Calculated properties

ordered Mg<sub>0.6</sub>Zn<sub>0.4</sub>O (C2/m) | rSCAN | theoretical max. energy gap near E<sub>F</sub> 3.504 eV | theoretical electronic gap between occupied and empty levels 3.504 eV
WVS₂Se₂ (P6̄m2) | DFT (LDA) | maximum local spin moment 0.002 μB | degree of spin polarisation around E<sub>F</sub> -13.60 %
ordered ZnS<sub>0.5</sub>Se<sub>0.5</sub> (R3m), (11-20)-oriented surface, 7.8 Å slab | TPSS | electron affinity χ 3.46 eV
ordered AlSe<sub>0.75</sub>S<sub>0.25</sub> (Cm), neutral S self-interstitial, supercell of 32 atoms | LAK | theoretical max. energy gap near E<sub>F</sub> 1.926 eV | theoretical electronic gap between occupied and empty levels 1.926 eV